DFT results

A film with its surfaces parallel to the (100) planes of barium silver antimonide BaAgSb (roughly 7 angstroms thick, using the ordered phase's crystallographic axes, outermost silver atoms replaced by lithium) was studied in r2SCAN meta-GGA, where its DOS within ~0.2 eV of EF equals 0.425 states/eV per atom.
Within r2SCAN meta-GGA, the (101̄0) surface plane of Sr₆Pt₂Pd intermetallic in P3̄1m (12.7 Å thick film) (remark: doubtful) is found to have a DOS within ~0.2 eV of EF of 0.411 states/eV per atom.
The (110) surface plane of V₂Ir₃Zn intermetallic in P4/mmm (7.9 Å thick film) was studied in DFT (PBEsol), where its DOS within ~0.2 eV of EF equals 0.995 states/eV per atom.
Nb2Mo in I4/mmm was studied in WC, where its DOS within ~0.2 eV of EF equals 0.920 states/eV per atom and its average vF equals 5.222 10⁵ m/s.
Within r2SCAN+rVV10+SOC, a two-dimensional (2D) nanosheet of WReSSe₃ in Pmn2₁ (number of layers: 1) (remark: doubtful: the cells may differ in a second way, such as a distortion that only some of them made, so their differences needn't come from the stated change) is found to have a DOS within ~0.2 eV of EF of 0.449 states/eV per atom.
The (001) surface plane of SrCa₃Rh intermetallic in P1̄ (14.1 Å thick film) was studied in r2SCAN meta-GGA, where its DOS within ~0.2 eV of EF equals 0.631 states/eV per atom.
The (110) surface plane of ordered TaW₀.₅Mo₀.₅ in P4/mmm (9.1 Å thick film) was studied in r2SCAN meta-GGA, where its DOS within ~0.2 eV of EF equals 0.817 states/eV per atom.
Within DFT (PBEsol), the (112̄0) surface plane of Pt₂CuZn intermetallic in R3̄m (5.5 Å thick film) is found to have a DOS within ~0.2 eV of EF of 0.638 states/eV per atom.
The (010) surface plane of In₈GaBi₂ intermetallic in Immm (8.0 Å thick film) was studied in r2SCAN meta-GGA (remark: doubtful), where its DOS within ~0.2 eV of EF equals 0.410 states/eV per atom.
The (11-20) surface of Pt2AuCu in P63/mmc (4.1 Å film) was studied in r2SCAN meta-GGA (remark: doubtful), where its DOS within ~0.2 eV of EF equals 1.069 states/eV per atom.
TaWS₂Se₂ in Cm was studied in rVV10, where its DOS within ~0.2 eV of EF equals 0.498 states/eV per atom, its G_Hill equals 31.43 GPa, its Hill Young's modulus EH equals 78.88 GPa and its isotropic Poisson ratio (VRH) equals 0.255.
Within HSE06 hybrid DFT, the (101) surface plane of Ru₄FeIr₄ intermetallic in I4/mmm (3.4 Å thick film) is found to have a DOS within ~0.2 eV of EF of 0.556 states/eV per atom, a spin polarisation of the electronic states near the Fermi level of 5.58 % and a maximum spin magnetic moment on a single atom of 3.588 μ_B.